Relaxed structures from a DFT study of the reaction GeH3SiH3(g) + H* → SiH3* + GeH4(g) (exchange with a surface group; the molecule's Si atom gives one of its own H atoms to the leaving group, and takes the surface's) at a surface Si atom on H-covered Si(111)

They can include metastable forms, forms that only their symmetry keeps from distorting, and reference structures, such as a clean host or a free molecule. Many lattices were held, and may come from another functional. Learned potentials proposed many of the starting structures, and made any amorphous part.

A slab (1 Ge, 24 H and 73 Si atoms), relaxed in r2SCAN+rVV10 with the first 27 atoms held:
98
Lattice="11.5311 0 0 -5.7655 9.9862 0 0 0 32.5" pbc="T T F"
H 0 0 6
H 3.844 0 6
H 7.687 0 6
H -1.922 3.329 6
H 1.922 3.329 6
H 5.765 3.329 6
H -3.844 6.657 6
H 0 6.657 6
H 3.844 6.657 6
Si 0 0 7.49
Si 3.844 0 7.49
Si 7.687 0 7.49
Si -1.922 3.329 7.49
Si 1.922 3.329 7.49
Si 5.765 3.329 7.49
Si -3.844 6.657 7.49
Si 0 6.657 7.49
Si 3.844 6.657 7.49
Si 0 2.219 8.275
Si 3.844 2.219 8.275
Si 7.687 2.219 8.275
Si -1.922 5.548 8.275
Si 1.922 5.548 8.275
Si 5.766 5.548 8.275
Si -3.844 8.877 8.275
Si 0 8.877 8.275
Si 3.844 8.877 8.275
Si 0 2.219 10.622
Si 3.844 2.219 10.623
Si 7.687 2.219 10.622
Si -1.922 5.547 10.622
Si 1.923 5.547 10.622
Si 5.765 5.547 10.623
Si -3.844 8.877 10.623
Si 0 8.877 10.622
Si 3.844 8.876 10.622
Si 1.922 1.11 11.406
Si 5.766 1.109 11.406
Si 9.61 1.109 11.404
Si 0.001 4.438 11.406
Si 3.844 4.438 11.409
Si 7.688 4.438 11.406
Si -1.921 7.766 11.404
Si 1.922 7.766 11.405
Si 5.766 7.766 11.405
Si 1.924 1.112 13.758
Si 5.768 1.109 13.757
Si 9.611 1.109 13.755
Si 0.002 4.437 13.757
Si 3.844 4.437 13.761
Si 7.689 4.437 13.757
Si -1.921 7.765 13.753
Si 1.923 7.766 13.756
Si 5.767 7.766 13.756
Si 0.002 -0.001 14.538
Si -1.92 3.328 14.539
Si 5.768 3.328 14.545
Si -3.842 6.656 14.541
Si 0.001 6.657 14.54
Si 3.845 6.657 14.543
Si -1.92 9.983 14.535
Si 1.924 9.985 14.54
Si 1.923 3.329 14.551
Si 0.002 -0.001 16.887
Si 7.689 -0.001 16.89
Si -1.92 3.328 16.888
Si 1.922 3.33 16.905
Si 5.769 3.327 16.897
Si -3.843 6.657 16.891
Si -0.001 6.659 16.89
Si 3.844 6.658 16.893
Si -1.921 9.982 16.883
Si 3.847 2.211 17.644
Si -3.842 8.877 17.649
Si 0 8.878 17.65
Si -0.002 2.215 17.654
Si 7.693 2.216 17.652
Si -1.921 5.546 17.651
Si 5.767 5.548 17.654
Si 1.921 5.553 17.654
Si 3.846 8.878 17.651
H -0.017 2.205 19.149
H 3.853 2.185 19.137
H 7.706 2.211 19.147
H -1.924 5.544 19.146
H 1.919 5.575 19.148
H 5.766 5.551 19.15
H -3.843 8.879 19.145
H -0.005 8.886 19.145
H 3.849 8.885 19.146
H 2.066 3.334 20.726
H 5.906 3.126 20.794
H 3.18 5.292 21.589
H 4.759 1.17 21.768
Si 2.918 3.85 21.825
Ge 4.971 2.676 21.914
H 2.189 3.701 23.108
H 5.676 2.928 23.246

A slab (1 Ge, 24 H and 73 Si atoms), relaxed in r2SCAN+rVV10 with the first 27 atoms held:
98
Lattice="11.5311 0 0 -5.7655 9.9862 0 0 0 32.5" pbc="T T F"
H 0 0 6
H 3.844 0 6
H 7.687 0 6
H -1.922 3.329 6
H 1.922 3.329 6
H 5.765 3.329 6
H -3.844 6.657 6
H 0 6.657 6
H 3.844 6.657 6
Si 0 0 7.49
Si 3.844 0 7.49
Si 7.687 0 7.49
Si -1.922 3.329 7.49
Si 1.922 3.329 7.49
Si 5.765 3.329 7.49
Si -3.844 6.657 7.49
Si 0 6.657 7.49
Si 3.844 6.657 7.49
Si 0 2.219 8.275
Si 3.844 2.219 8.275
Si 7.687 2.219 8.275
Si -1.922 5.548 8.275
Si 1.922 5.548 8.275
Si 5.766 5.548 8.275
Si -3.844 8.877 8.275
Si 0 8.877 8.275
Si 3.844 8.877 8.275
Si 0 2.219 10.622
Si 3.845 2.219 10.623
Si 7.688 2.219 10.623
Si -1.923 5.547 10.622
Si 1.924 5.547 10.622
Si 5.766 5.547 10.623
Si -3.843 8.876 10.621
Si 0.001 8.878 10.623
Si 3.844 8.876 10.622
Si 1.923 1.108 11.403
Si 5.767 1.11 11.41
Si 9.61 1.109 11.405
Si 0.001 4.438 11.403
Si 3.846 4.437 11.409
Si 7.688 4.437 11.409
Si -1.92 7.766 11.404
Si 1.923 7.766 11.406
Si 5.767 7.766 11.404
Si 1.925 1.108 13.752
Si 5.769 1.11 13.762
Si 9.611 1.109 13.757
Si 0.002 4.438 13.753
Si 3.848 4.437 13.761
Si 7.688 4.436 13.761
Si -1.92 7.766 13.754
Si 1.924 7.766 13.757
Si 5.768 7.765 13.754
Si -1.917 3.328 14.54
Si 1.923 3.327 14.534
Si -3.841 6.657 14.54
Si 0.002 6.656 14.539
Si 3.847 6.657 14.541
Si -5.762 9.984 14.536
Si -1.919 9.985 14.539
Si 1.925 9.984 14.544
Si 5.768 3.327 14.558
Si -1.916 3.329 16.889
Si 1.921 3.331 16.882
Si 5.77 3.328 16.916
Si -3.84 6.658 16.889
Si 0.006 6.655 16.888
Si 3.845 6.656 16.891
Si -5.761 9.985 16.885
Si -1.92 9.984 16.889
Si 1.925 9.984 16.895
Si 0.005 2.216 17.649
Si 3.837 2.217 17.649
Si -3.84 8.876 17.65
Si 7.701 2.215 17.657
Si -1.918 5.548 17.651
Si 1.926 5.545 17.664
Si 5.769 5.554 17.66
Si 0.002 8.874 17.652
Si 3.85 8.876 17.651
H 0.008 2.207 19.144
H 3.797 2.208 19.143
H -1.926 5.548 19.146
H -3.841 8.878 19.146
H -0.008 8.871 19.146
H 3.859 8.884 19.146
H 7.736 2.208 19.15
H 5.774 5.575 19.154
Si 1.929 5.529 20.002
H 0.71 4.843 20.505
H 3.126 4.805 20.506
H 1.948 6.921 20.52
H 5.73 0.902 20.822
H 5.838 3.385 20.773
Ge 5.462 2.173 21.617
H 3.983 2.247 21.974
H 6.3 2.162 22.89

A slab (1 Ge, 24 H and 73 Si atoms), relaxed in r2SCAN+rVV10 with the first 27 atoms held:
98
Lattice="11.5311 0 0 -5.7655 9.9862 0 0 0 32.5" pbc="T T F"
H 0 0 6
H 3.844 0 6
H 7.687 0 6
H -1.922 3.329 6
H 1.922 3.329 6
H 5.765 3.329 6
H -3.844 6.657 6
H 0 6.657 6
H 3.844 6.657 6
Si 0 0 7.49
Si 3.844 0 7.49
Si 7.687 0 7.49
Si -1.922 3.329 7.49
Si 1.922 3.329 7.49
Si 5.765 3.329 7.49
Si -3.844 6.657 7.49
Si 0 6.657 7.49
Si 3.844 6.657 7.49
Si 0 2.219 8.275
Si 3.844 2.219 8.275
Si 7.687 2.219 8.275
Si -1.922 5.548 8.275
Si 1.922 5.548 8.275
Si 5.766 5.548 8.275
Si -3.844 8.877 8.275
Si 0 8.877 8.275
Si 3.844 8.877 8.275
Si 0 2.218 10.622
Si 3.845 2.218 10.623
Si 7.688 2.219 10.622
Si -1.921 5.547 10.622
Si 1.923 5.547 10.622
Si 5.766 5.547 10.622
Si -3.842 8.875 10.621
Si 0.001 8.876 10.622
Si 3.844 8.876 10.622
Si 1.923 1.108 11.403
Si 5.767 1.108 11.407
Si 9.61 1.108 11.405
Si 0.001 4.437 11.406
Si 3.845 4.437 11.406
Si 7.688 4.438 11.406
Si -1.92 7.766 11.405
Si 1.923 7.766 11.406
Si 5.767 7.767 11.404
Si 1.925 1.105 13.753
Si 5.769 1.107 13.758
Si 9.611 1.107 13.756
Si 0.001 4.436 13.758
Si 3.845 4.436 13.757
Si 7.69 4.436 13.757
Si -1.92 7.765 13.755
Si 1.924 7.765 13.758
Si 5.769 7.764 13.754
Si -1.92 3.326 14.541
Si 1.924 3.323 14.538
Si 5.768 3.326 14.543
Si -3.84 6.655 14.54
Si 0.001 6.656 14.543
Si 3.848 6.656 14.539
Si -5.762 9.983 14.539
Si -1.919 9.984 14.54
Si 1.924 9.983 14.544
Si -1.92 3.324 16.891
Si 1.926 3.318 16.887
Si 5.769 3.326 16.894
Si -3.841 6.655 16.89
Si -0.002 6.655 16.895
Si 3.851 6.656 16.889
Si -5.762 9.982 16.888
Si -1.919 9.983 16.89
Si 1.924 9.982 16.895
Si 1.926 5.541 17.628
Si 0.002 2.215 17.651
Si 3.848 2.214 17.655
Si 7.69 2.215 17.655
Si -1.922 5.541 17.655
Si 5.77 5.545 17.653
Si -3.84 8.874 17.651
Si 0.001 8.874 17.656
Si 3.849 8.874 17.653
H 0.003 2.214 19.147
H 3.846 2.212 19.15
H -1.929 5.538 19.15
H 1.933 5.531 19.122
H 5.773 5.549 19.149
H -3.841 8.874 19.147
H 3.858 8.876 19.148
H 7.691 2.217 19.15
H -0.007 8.884 19.151
H 0.012 6.408 20.888
H 2.071 7.66 20.884
H 1.781 3.463 21.093
H 3.882 4.754 21.086
Si 1.286 6.635 21.614
Ge 2.522 4.614 21.77
H 0.973 7.153 22.97
H 2.765 4.228 23.228

A slab (1 Ge, 24 H and 73 Si atoms), relaxed in r2SCAN+rVV10 with the first 27 atoms held:
98
Lattice="11.5311 0 0 -5.7655 9.9862 0 0 0 32.5" pbc="T T F"
H 0 0 6
H 3.844 0 6
H 7.687 0 6
H -1.922 3.329 6
H 1.922 3.329 6
H 5.765 3.329 6
H -3.844 6.657 6
H 0 6.657 6
H 3.844 6.657 6
Si 0 0 7.49
Si 3.844 0 7.49
Si 7.687 0 7.49
Si -1.922 3.329 7.49
Si 1.922 3.329 7.49
Si 5.765 3.329 7.49
Si -3.844 6.657 7.49
Si 0 6.657 7.49
Si 3.844 6.657 7.49
Si 0 2.219 8.275
Si 3.844 2.219 8.275
Si 7.687 2.219 8.275
Si -1.922 5.548 8.275
Si 1.922 5.548 8.275
Si 5.766 5.548 8.275
Si -3.844 8.877 8.275
Si 0 8.877 8.275
Si 3.844 8.877 8.275
Si 0.001 2.216 10.621
Si 3.845 2.216 10.622
Si 7.687 2.218 10.622
Si -1.922 5.546 10.623
Si 1.923 5.546 10.622
Si 5.765 5.547 10.622
Si -3.842 8.874 10.621
Si 0.001 8.876 10.622
Si 3.845 8.875 10.621
Si 1.924 1.106 11.405
Si 5.767 1.107 11.406
Si 9.61 1.108 11.404
Si 0.001 4.435 11.405
Si 3.844 4.435 11.406
Si 7.688 4.436 11.405
Si -1.919 7.765 11.405
Si 1.923 7.766 11.405
Si 5.766 7.765 11.403
Si 1.925 1.105 13.756
Si 5.768 1.104 13.757
Si 9.61 1.106 13.756
Si 0.001 4.432 13.757
Si 3.843 4.433 13.757
Si 7.688 4.434 13.756
Si -1.921 7.764 13.754
Si 1.923 7.764 13.756
Si 5.768 7.764 13.753
Si -1.92 3.324 14.542
Si 1.922 3.322 14.544
Si 5.767 3.324 14.541
Si 0.001 6.654 14.537
Si 3.847 6.652 14.537
Si 7.688 6.653 14.54
Si -5.763 9.981 14.537
Si -1.919 9.981 14.542
Si 1.924 9.982 14.542
Si 1.924 3.319 16.896
Si 5.768 3.323 16.891
Si 9.611 3.323 16.893
Si -0.002 6.65 16.887
Si 3.848 6.653 16.886
Si 7.688 6.652 16.89
Si -1.918 9.979 16.892
Si 1.924 9.979 16.895
Si 5.768 9.979 16.886
Si 1.925 5.543 17.636
Si 0 2.209 17.653
Si 3.85 2.212 17.655
Si 7.689 2.213 17.654
Si -1.922 5.542 17.652
Si 5.767 5.542 17.652
Si -3.842 8.871 17.651
Si 0.003 8.867 17.655
Si 3.848 8.87 17.653
H -0.003 2.193 19.148
H 5.763 5.544 19.148
H -1.927 5.55 19.147
H 1.934 5.565 19.129
H -3.845 8.872 19.147
H 3.853 8.87 19.148
H 3.855 2.208 19.15
H 7.69 2.217 19.15
H 0.004 8.861 19.151
H -0.064 4.511 20.79
H 2.141 3.536 20.879
H 2.427 7.266 21.049
Si 1.141 4.33 21.637
Ge 2.039 6.427 22.264
H 0.759 3.577 22.856
H 3.284 6.24 23.127
H 1.02 7.222 23.077

A slab (1 Ge, 24 H and 73 Si atoms), relaxed in r2SCAN+rVV10 with the first 27 atoms held:
98
Lattice="11.5311 0 0 -5.7655 9.9862 0 0 0 32.5" pbc="T T F"
H 0 0 6
H 3.844 0 6
H 7.687 0 6
H -1.922 3.329 6
H 1.922 3.329 6
H 5.765 3.329 6
H -3.844 6.657 6
H 0 6.657 6
H 3.844 6.657 6
Si 0 0 7.49
Si 3.844 0 7.49
Si 7.687 0 7.49
Si -1.922 3.329 7.49
Si 1.922 3.329 7.49
Si 5.765 3.329 7.49
Si -3.844 6.657 7.49
Si 0 6.657 7.49
Si 3.844 6.657 7.49
Si 0 2.219 8.275
Si 3.844 2.219 8.275
Si 7.687 2.219 8.275
Si -1.922 5.548 8.275
Si 1.922 5.548 8.275
Si 5.766 5.548 8.275
Si -3.844 8.877 8.275
Si 0 8.877 8.275
Si 3.844 8.877 8.275
Si 0.001 2.216 10.621
Si 3.846 2.216 10.622
Si 7.688 2.219 10.623
Si -1.922 5.546 10.623
Si 1.923 5.547 10.621
Si 5.766 5.548 10.622
Si -3.842 8.874 10.621
Si 0.001 8.877 10.623
Si 3.846 8.876 10.621
Si 1.925 1.105 11.404
Si 5.768 1.108 11.406
Si 9.611 1.109 11.404
Si 0.001 4.436 11.403
Si 3.846 4.436 11.404
Si 7.688 4.437 11.405
Si -1.919 7.765 11.405
Si 1.924 7.767 11.404
Si 5.767 7.766 11.404
Si 1.925 1.104 13.755
Si 5.769 1.105 13.757
Si 9.611 1.107 13.756
Si 0.001 4.434 13.754
Si 3.845 4.435 13.754
Si 7.688 4.435 13.757
Si -1.921 7.765 13.755
Si 1.924 7.765 13.755
Si 5.77 7.765 13.755
Si -1.92 3.325 14.541
Si 1.923 3.322 14.534
Si 5.768 3.325 14.541
Si -3.841 6.653 14.543
Si 0.001 6.655 14.535
Si 3.847 6.653 14.538
Si -5.762 9.982 14.541
Si -1.918 9.983 14.543
Si 1.925 9.983 14.541
Si -1.92 3.324 16.89
Si 1.924 3.32 16.881
Si 5.768 3.325 16.892
Si -3.841 6.653 16.894
Si -0.001 6.652 16.884
Si 3.848 6.653 16.887
Si -5.763 9.981 16.892
Si -1.919 9.983 16.894
Si 1.924 9.98 16.894
Si 1.923 5.54 17.63
Si 0.003 2.215 17.65
Si 3.846 2.217 17.653
Si 7.69 2.213 17.653
Si -1.917 5.542 17.653
Si 5.768 5.543 17.653
Si -3.841 8.873 17.653
Si 0.003 8.869 17.654
Si 3.846 8.87 17.655
H 0.009 2.22 19.146
H 3.839 2.225 19.149
H 7.691 2.216 19.149
H -1.91 5.544 19.149
H 1.924 5.536 19.123
H 5.764 5.544 19.149
H -3.843 8.873 19.149
H 0.003 8.866 19.149
H 3.846 8.865 19.15
H 1.93 7.064 21.312
H 3.1 4.957 21.449
H 0.686 5 21.459
Si 1.907 5.708 21.914
Ge 1.928 5.868 24.27
H 3.217 6.528 24.751
H 0.753 6.705 24.77
H 1.836 4.487 24.912
